Computed values

Calculations on BiScSe<sub>3</sub> (space group P2<sub>1</sub>/m) with HSE06 + spin-orbit coupling yield an intrinsic σ/τ along the most conductive axis at 600 K of 0.0024 ×10¹⁸ per Ω m s, an intrinsic σ/τ along the most conductive axis at 900 K of 0.057 ×10¹⁸ per Ω m s, an undoped electrical conductivity normalised by relaxation time τ (second principal axis, 600 K) of 0.0015 ×10¹⁸ per Ω m s, an undoped electrical conductivity normalised by relaxation time τ (second principal axis, 900 K) of 0.039 ×10¹⁸ per Ω m s, an undoped electrical conductivity over relaxation time along the third principal axis at 600 K of 0.00057 ×10¹⁸ per Ω m s and an undoped electrical conductivity over relaxation time along the third principal axis at 900 K of 0.016 ×10¹⁸ per Ω m s.
With r2SCAN + spin-orbit coupling, we obtain for Sn4Te3Se (space group Cmmm) (remark: The undoped crystal's own electrons and holes change the coefficient by 10 μV/K or more up to 10¹⁹ per cm³ at 300 K, up to 10¹⁹ at 600 K and up to 10²⁰ at 900 K, and the second set's often at heavier doping and lower temperature too. Those values, of which some even have their sign reversed, hang on the overlap, and on giving electrons and holes the same relaxation time. r2SCAN can close a real gap. HSE06 gives these bands no gap) an undoped conductivity σ divided by scattering time τ at 300 K of 2.8 ×10¹⁸ per Ω m s, an undoped conductivity σ divided by scattering time τ at 600 K of 5.2 ×10¹⁸ per Ω m s and an undoped conductivity σ divided by scattering time τ at 900 K of 10 ×10¹⁸ per Ω m s.
Calculations on BaAgAuSe<sub>2</sub> (space group Cmme) with r2SCAN + spin-orbit coupling (remark: The undoped crystal's own electrons and holes change the coefficient by 10 μV/K or more up to 10¹⁸ per cm³ at 900 K, and the second set's often at heavier doping and lower temperature too. Those values hang on the gap, and on giving electrons and holes the same relaxation time. r2SCAN usually makes a gap too narrow. HSE06 gives these bands a gap of 1.26 eV) yield an undoped electrical conductivity over relaxation time along the a axis at 600 K of 0.0015 ×10¹⁸ per Ω m s, an undoped electrical conductivity over relaxation time along the a axis at 900 K of 0.048 ×10¹⁸ per Ω m s, an intrinsic electrical conductivity in the b direction divided by the relaxation time at 600 K of 0.0019 ×10¹⁸ per Ω m s, an intrinsic electrical conductivity in the b direction divided by the relaxation time at 900 K of 0.058 ×10¹⁸ per Ω m s, an intrinsic c-axis conductivity per unit relaxation time (σ<sub>c</sub>/τ) at T = 600 K of 0.00063 ×10¹⁸ per Ω m s and an intrinsic c-axis conductivity per unit relaxation time (σ<sub>c</sub>/τ) at T = 900 K of 0.021 ×10¹⁸ per Ω m s.
Calculations on GaAs (space group P4<sub>2</sub>/mnm) with HSE06 + spin-orbit coupling yield an undoped electrical conductivity over relaxation time along the a axis at 600 K of 2.6e-05 ×10¹⁸ per Ω m s, an undoped electrical conductivity over relaxation time along the a axis at 900 K of 0.0028 ×10¹⁸ per Ω m s, an intrinsic c-axis conductivity per unit relaxation time (σ<sub>c</sub>/τ) at T = 600 K of 1.5e-05 ×10¹⁸ per Ω m s and an intrinsic c-axis conductivity per unit relaxation time (σ<sub>c</sub>/τ) at T = 900 K of 0.0018 ×10¹⁸ per Ω m s.
With HSE06 + spin-orbit coupling, we obtain for AgInTeSe (space group I2<sub>1</sub>2<sub>1</sub>2<sub>1</sub>) an undoped conductivity σ divided by scattering time τ at 600 K of 0.0012 ×10¹⁸ per Ω m s and an undoped conductivity σ divided by scattering time τ at 900 K of 0.032 ×10¹⁸ per Ω m s.
With r2SCAN + spin-orbit coupling, we obtain for BaSr<sub>2</sub>As<sub>2</sub> (space group P-3m1) an undoped electrical conductivity over relaxation time along the a axis at 900 K of 0.00046 ×10¹⁸ per Ω m s and an intrinsic c-axis conductivity per unit relaxation time (σ<sub>c</sub>/τ) at T = 900 K of 0.00064 ×10¹⁸ per Ω m s.
With r2SCAN + spin-orbit coupling, we obtain for BiSbTe3 (space group P21/m) (remark: The undoped crystal's own electrons and holes change the coefficient by 10 μV/K or more up to 10¹⁸ per cm³ at 300 K, up to 10²⁰ at 600 K and up to 10²⁰ at 900 K, and the second set's often at heavier doping and lower temperature too. Those values, of which some even have their sign reversed, hang on the gap, and on giving electrons and holes the same relaxation time. r2SCAN usually makes a gap too narrow. HSE06 gives these bands a gap of 0.33 eV) an undoped electrical conductivity over relaxation time along the third principal axis at 300 K of 0.034 ×10¹⁸ per Ω m s, an undoped electrical conductivity over relaxation time along the third principal axis at 600 K of 0.84 ×10¹⁸ per Ω m s and an undoped electrical conductivity over relaxation time along the third principal axis at 900 K of 2.6 ×10¹⁸ per Ω m s.
With r2SCAN + spin-orbit coupling, we obtain for Cu<sub>2</sub>ZnSnTeSe<sub>3</sub> (space group Cm) (remark: The undoped crystal's own electrons and holes change the coefficient by 10 μV/K or more up to 10¹⁹ per cm³ at 300 K, up to 10²⁰ at 600 K and up to 10²⁰ at 900 K, and the second set's often at heavier doping and lower temperature too. Those values, of which some even have their sign reversed, hang on the overlap, and on giving electrons and holes the same relaxation time. r2SCAN can close a real gap. HSE06 gives these bands a gap of 0.48 eV) an undoped conductivity σ divided by scattering time τ at 300 K of 1.0 ×10¹⁸ per Ω m s, an undoped conductivity σ divided by scattering time τ at 600 K of 3.0 ×10¹⁸ per Ω m s and an undoped conductivity σ divided by scattering time τ at 900 K of 5.9 ×10¹⁸ per Ω m s.
Calculations on CuAlOSe (space group P4/nmm) with r2SCAN + spin-orbit coupling (remark: The undoped crystal's own electrons and holes change the coefficient by 10 μV/K or more up to 10²¹ per cm³ at 300 K, up to 10²¹ at 600 K and up to 10²¹ at 900 K, and the second set's often at heavier doping and lower temperature too. Those values hang on the overlap, and on giving electrons and holes the same relaxation time. r2SCAN can close a real gap. HSE06 gives these bands no gap) yield an undoped electrical conductivity over relaxation time along the a axis at 300 K of 110 ×10¹⁸ per Ω m s, an undoped electrical conductivity over relaxation time along the a axis at 600 K of 120 ×10¹⁸ per Ω m s, an undoped electrical conductivity over relaxation time along the a axis at 900 K of 130 ×10¹⁸ per Ω m s, an intrinsic c-axis conductivity per unit relaxation time (σ<sub>c</sub>/τ) at T = 300 K of 20 ×10¹⁸ per Ω m s, an intrinsic c-axis conductivity per unit relaxation time (σ<sub>c</sub>/τ) at T = 600 K of 18 ×10¹⁸ per Ω m s and an intrinsic c-axis conductivity per unit relaxation time (σ<sub>c</sub>/τ) at T = 900 K of 16 ×10¹⁸ per Ω m s.
Calculations on In2Te2S (space group C2/m) with HSE06 + spin-orbit coupling yield an intrinsic σ/τ along the most conductive axis at 900 K of 0.00022 ×10¹⁸ per Ω m s, an undoped electrical conductivity normalised by relaxation time τ (second principal axis, 900 K) of 5.3e-05 ×10¹⁸ per Ω m s and an undoped electrical conductivity over relaxation time along the third principal axis at 900 K of 2.3e-05 ×10¹⁸ per Ω m s.
With HSE06 + spin-orbit coupling, we obtain for AgIO4 (space group I41/a) an undoped conductivity σ divided by scattering time τ at 900 K of 0.00078 ×10¹⁸ per Ω m s.
With r2SCAN + spin-orbit coupling, we obtain for SnWO4 (space group Pnna) (remark: The undoped crystal's own electrons and holes change the coefficient by 10 μV/K or more up to 10¹⁸ per cm³ at 900 K, and the second set's often at heavier doping and lower temperature too. Those values hang on the gap, and on giving electrons and holes the same relaxation time. r2SCAN usually makes a gap too narrow. HSE06 gives these bands a gap of 2.05 eV) an undoped conductivity σ divided by scattering time τ at 900 K of 0.0018 ×10¹⁸ per Ω m s.
Calculations on BeP<sub>2</sub> (space group P4<sub>1</sub>2<sub>1</sub>2) with r2SCAN + spin-orbit coupling yield an undoped conductivity σ divided by scattering time τ at 900 K of 0.00078 ×10¹⁸ per Ω m s.
Calculations on CaZnPb (space group P6<sub>3</sub>mc) with r2SCAN + spin-orbit coupling (remark: The undoped crystal's own electrons and holes change the coefficient by 10 μV/K or more up to 10²⁰ per cm³ at 300 K, up to 10²⁰ at 600 K and up to 10²¹ at 900 K, and the second set's often at heavier doping and lower temperature too. Those values, of which some even have their sign reversed, hang on the overlap, and on giving electrons and holes the same relaxation time. r2SCAN can close a real gap. HSE06 gives these bands no gap) yield an undoped conductivity σ divided by scattering time τ at 300 K of 57 ×10¹⁸ per Ω m s, an undoped conductivity σ divided by scattering time τ at 600 K of 58 ×10¹⁸ per Ω m s and an undoped conductivity σ divided by scattering time τ at 900 K of 62 ×10¹⁸ per Ω m s.
Calculations on ThOS (space group P4/nmm) with HSE06 + spin-orbit coupling yield an undoped electrical conductivity over relaxation time along the a axis at 900 K of 3.9e-05 ×10¹⁸ per Ω m s and an intrinsic c-axis conductivity per unit relaxation time (σ<sub>c</sub>/τ) at T = 900 K of 2e-05 ×10¹⁸ per Ω m s.
With HSE06, we obtain for hexagonal TmH<sub>3</sub> (space group P-3c1) an undoped electrical conductivity over relaxation time along the a axis at 300 K of 0.088 ×10¹⁸ per Ω m s, an undoped electrical conductivity over relaxation time along the a axis at 600 K of 0.71 ×10¹⁸ per Ω m s, an undoped electrical conductivity over relaxation time along the a axis at 900 K of 1.8 ×10¹⁸ per Ω m s, an intrinsic c-axis conductivity per unit relaxation time (σ<sub>c</sub>/τ) at T = 300 K of 0.089 ×10¹⁸ per Ω m s, an intrinsic c-axis conductivity per unit relaxation time (σ<sub>c</sub>/τ) at T = 600 K of 0.71 ×10¹⁸ per Ω m s and an intrinsic c-axis conductivity per unit relaxation time (σ<sub>c</sub>/τ) at T = 900 K of 1.8 ×10¹⁸ per Ω m s.